bare W(110) surface, reaction HfCp(NMe2)3 → C11H22HfN3* + H* (by C-H scission; HfCp(NMe2)3 = (cyclopentadienyl)tris(dimethylamido)hafnium) at a full inhibitor layer of trimethylamine (bound by NMe3 → C3H8N* + ½ H2; 3.4 per nm²), less one molecule per cell,, lateral cell area: 1.48 nm² by r2SCAN+rVV10 -> partial charge of the reacting W atom at the transition state from Bader analysis 0.30 e, partial charge of the reacting C atom at the transition state from Bader analysis -0.33 e, partial charge of the reacting H atom at the transition state from Bader analysis -0.13 e